r2SCAN ΔSCF run on Si, fluorine interstitial neighboring the oxygen interstitial, charge +1, atom: F with 2 Si at 1.72 to 1.82 Å, part of the defect (remark: such values missed their lab check, which had only other elements; one k-point can split like atoms by about 0.3 eV) finished: core-level F 1s binding-energy shift (relative to interstitial F at charge +1) = -0.02 eV, initial-state part of the F 1s shift (relative to interstitial F at charge +1) = -0.02 eV, final-state (screening) part of the F 1s shift (relative to interstitial F at charge +1) = 0.00 eV
rev-vdW-DF2 run on dissociation of adsorbed SiH into adsorbed H and Si on Mo(110) with 7.1 preadsorbed SiCl per nm², surface cell area 1.12 nm² (remark: not checked against measurements) finished: reaction energy (each species adsorbed separately) = 0.66 eV
DFT (r2SCAN) run on low-density amorphous structure of InGaZnO₄ at 5.24 grams per cubic centimetre, Zn atom (bonded to 3 O; 3.05 Å from the defect) at an O vacancy (charge +2; the missing O was bonded to 1 Ga and 2 Zn; nearest metals Zn at 2.1 Å, Zn at 3.1 Å, Zn at 3.3 Å, Zn at 3.4 Å and In at 3.4 Å) (remark: not checked against measurements; a learned potential made the glass; includes a lasting rearrangement of the glass; without the cell's charged background, about 0.2 eV higher per unit of positive charge; with the core hole its sign may differ) finished: initial-state Zn 1s binding-energy shift (relative to its element's mean in the defect-free film) = 1.41 eV, initial-state Zn 1s binding-energy shift (relative to the same atom without the defect) = 0.76 eV
r2SCAN+rVV10 run on NH₂/NH-terminated β-Si₃N₄(0001) (6.0 NH₂ nm⁻², 6.0 NH nm⁻²), band of the antisymmetric C-H stretch of CH3 bonded to N (the 3rd highest in wavenumber of 3 such; 4 modes per cell) at the reacting site after the step N-H* + HfCp(NMe2)3 → N-Hf(C5H5)(NMe2)2* + HNMe2, cell area 1.5 nm² (remark: such values missed their lab check in r2SCAN+rVV10; the product may have lower forms) finished: harmonic wavenumber (intensity-weighted mean) = 2961 cm-1, anharmonic wavenumber (Morse estimate) = 2829 cm-1, harmonic wavenumber with D in place of H = 2189 cm-1
r2SCAN+rVV10 run on amorphous SiO₂ structure of typical density obtained via bond-switching moves, one CH4 molecule, passing through a ring of 7 Si and 7 O at one periodic cell's bottleneck, centred 2.29 Å from the nearest atom of the undisturbed structure, closest contact 2.18 Å between H of the gas and O of the glass (remark: not checked against measurements; the glass is a bond-switching model) finished: barrier to permeation (highest point of the easiest path through the glass, relative to the free gas) = 1.28 eV, barrier to diffusion (highest point of the easiest path through the glass, relative to the lowest site) = 1.59 eV, zero-point correction to the barrier to permeation = 0.14 eV
DFT (PBEsol) run on c-In₂O₃, carbon incorporated on the oxygen sublattice, q = -1, 1 unpaired spin finished: distance from C to In (the nearest In) = 2.12 Å, stretching force constant between C and In (the nearest In) = 10.4 eV/Å², distance from C to In (the 2nd nearest In) = 2.16 Å, stretching force constant between C and In (the 2nd nearest In) = 9.1 eV/Å², distance from C to In (the 3rd nearest In) = 2.17 Å, stretching force constant between C and In (the 3rd nearest In) = 8.1 eV/Å²
DD-PBE0 on HSE06 geometries run on monoclinic HfO₂ [P2₁/c], carbon incorporated on the oxygen sublattice, charge -1, spin 1/2, on the O site with 4 Hf at a mean 2.20 Å, about C1 symmetry, nucleus: Hf with 6 O at 2.04 to 2.27 Å and 1 C at 2.27 Å, 2.27 Å from the atom with the most spin (remark: this charge is never the stable one) finished: net spin on the atom (in its Voronoi cell) = 0.092 electrons
rev-vdW-DF2//r2SCAN+rVV10 run on bare (0001) face of ruthenium, reaction Ru(chd)(CO)3 → C9H7O3Ru* + H* (by C-H scission; Ru(chd)(CO)3 = tricarbonyl(1,3-cyclohexadiene)ruthenium) at a full inhibitor layer of acetic acid (bound by AcOH → C2H3O2* + ½ H2; 7.6 per nm²), less one molecule per cell,, 1.57 nm² supercell (remark: not checked against measurements) finished: transition-state energy (relative to the separated reactants) = 1.53 eV, activation barrier (from the adsorbed state) = 1.89 eV, shift of the transition-state energy by the inhibitor (inhibited less uninhibited surface, each at its best site) = 3.93 eV